Compound	Space group	Case	Theory	Remark	CBM effective mass [m₀]
rhombohedral barium hexafluorostannate	R-3	-	revPBE	-	0.81
La3ScO6	P3m1	-	DFT-PBEsol	-	1.42
Al3As2Sb	P3m1	-	DFT-PBE	-	0.09
hexagonal BaAlBO3F2	P-62c	-	r²SCAN+D4	doubtful: the differences between the cells may be largely numerical noise or rounding	0.46
tetragonal Cd2TeSe	P-4m2	(110) biaxial strain, ε = -2.4%	DFT (r2SCAN)	-	0.09
monoclinic Y2TaAsO8	Cm	(100) biaxial strain, ε = -1%	DFT (r2SCAN)	-	1.49
trigonal Mo2SSe3	P3m1	+2.4% strain applied along the [0001] axis	DFT (r2SCAN)	-	0.67
trigonal KTlI2	P-3m1	-	DFT-PBE	-	0.38
orthorhombic Cd2Zn6SeS5Te2	Cmm2	-	PBE+D3	-	0.12
monoclinic Cd6SSe2Te3	Cm	-	DFT-PBE	doubtful: the gap is so narrow that the bands may be inverted	0.05
trigonal CdZnTe2	P3m1	(0001) biaxial strain, ε = +0.8%	DFT-PBEsol	-	0.07
rock-salt CaSe	Fm-3m	-	DFT (LDA)	-	0.39
NaLiMg2F6	Amm2	-	DFT-PBEsol	-	0.57
B2 sodium chloride	Pm-3m	-	DFT (r2SCAN)	-	0.38
cubic barium hafnium sulfide	Pm-3m	-	DFT-PBEsol	-	0.21
tetragonal KNiPS4	P42/mnm	(001) biaxial strain, ε = +1%	TPSS	-	1.14
orthorhombic tantalum(V) nitride	Imm2	(001) biaxial strain, ε = +3%	DFT (r2SCAN)	doubtful	1.41
Se	P3121	+1.5% uniaxial strain along [0001]	DFT (LDA)	doubtful: the gap is so narrow that the bands may be inverted	0.06
monoclinic InGaAlP3	Cm	-	DFT-PBEsol	doubtful	0.35
Si2GeO6	C222	-1% biaxial strain in the (001) plane	DFT (LDA)	-	0.54
NaCa2LaTi4O12	P-42m	+1.6% biaxial strain in the (100) plane	rev-vdW-DF2	-	0.70
monoclinic SrSnO2	P21/m	-	DFT-PBEsol	-	0.95
monoclinic zinc tetraphosphide	P21/c	-	DFT (r2SCAN)	doubtful: the gap is so narrow that the bands may be inverted	0.39
orthorhombic tantalum pentoxide	Cmmm	-	DFT-PBEsol	doubtful	0.38